Simulation summary

Ta(110) on Sc2O3(110) (bixbyite structure) / r2SCAN+rVV10 / interfacial spacing d 1.94 angstrom